NiRhAsBi in P3m1 was studied in PBE, where its computed electronic band gap equals 0.00 eV.